Simulation summary

Rh₃Sn in Pm3̄m, #221, antimony replacing tin (SbSn), 1 of 8 replaced by AM05 -> DOS within ~0.4 eV of EF 1.117 states/eV per atom